First-principles data

Ba2RuC18H18Cl6 (P-3) by r2SCAN+rVV10 → volume 11.2 Å³ per atom
ordered Mg<sub>0.5</sub>Hg<sub>0.5</sub>S (P-4m2, #115) by HSE06 → calculated band gap 2.09 eV